First-principles data

Calculations on layered lithium iron dioxide in R-3m with r2SCAN with spin-orbit coupling in second variation yield a r2SCAN magnetic anisotropy constant K of -1.57 MJ/m³, an E_MCA per magnetic atom from r2SCAN of -0.357 meV and an orbital moment m_L of the most magnetic atom calculated with r²SCAN of 0.012 μ_B. Calculations on barium manganese tetrafluoride in Cmc21 with r2SCAN with spin-orbit coupling in second variation yield a r2SCAN magnetic anisotropy constant K of 0.00 MJ/m³, an E_MCA per magnetic atom from r2SCAN of 0.002 meV and an orbital moment m_L of the most magnetic atom calculated with r²SCAN of 0.000 μ_B. With r2SCAN with spin-orbit coupling in second variation, we obtain for Li3FeO4 in P2/c a r2SCAN magnetic anisotropy constant K of 0.04 MJ/m³, an E_MCA per magnetic atom from r2SCAN of 0.016 meV and an orbital moment m_L of the most magnetic atom calculated with r²SCAN of 0.001 μ_B. Calculations on CrWCl6 in R3 with r2SCAN with spin-orbit coupling in second variation yield a r2SCAN magnetic anisotropy constant K of 2.60 MJ/m³, an E_MCA per magnetic atom from r2SCAN of 1.619 meV and an orbital moment m_L of the most magnetic atom calculated with r²SCAN of -0.018 μ_B. With r2SCAN with spin-orbit coupling in second variation, we obtain for ScMnBi2 in Pnnm a r2SCAN magnetic anisotropy constant K of 0.52 MJ/m³, an E_MCA per magnetic atom from r2SCAN of 0.346 meV and an orbital moment m_L of the most magnetic atom calculated with r²SCAN of 0.076 μ_B. With r2SCAN with spin-orbit coupling in second variation, we obtain for MnReCl6 in P-31m a r2SCAN magnetic anisotropy constant K of 0.00 MJ/m³, an E_MCA per magnetic atom from r2SCAN of 0.002 meV and an orbital moment m_L of the most magnetic atom calculated with r²SCAN of 0.008 μ_B. Calculations on rubidium iron tetrafluoride in P4/mbm with r2SCAN with spin-orbit coupling in second variation yield a r2SCAN magnetic anisotropy constant K of 0.15 MJ/m³, an E_MCA per magnetic atom from r2SCAN of 0.086 meV and an orbital moment m_L of the most magnetic atom calculated with r²SCAN of 0.009 μ_B. Calculations on Ba2Mn3AsP3 in Imm2 with r2SCAN with spin-orbit coupling in second variation yield a r2SCAN magnetic anisotropy constant K of 0.32 MJ/m³, an E_MCA per magnetic atom from r2SCAN of 0.134 meV and an orbital moment m_L of the most magnetic atom calculated with r²SCAN of 0.002 μ_B.